Simulation summary

| compound | symmetry | case | theory | calculated band gap [eV] |
|---|---|---|---|---|
| Cs2RbI3 | I4/mmm | +3% uniaxial strain parallel to [001] | HSE06@PBE | 4.80 |
| Cu2InGaO4 | P-3m1 | -1.2% biaxial strain parallel to (0001) | GGA-PBEsol | 0.47 |
| HgZnTe2 | R3m | (0001) in-plane biaxial strain of +3%, no out-of-plane cell relaxation | rev-vdW-DF2 | 0.00 |
| HfTi2N3 | C2/m | Immm ordering | GGA-PBEsol | 0.00 |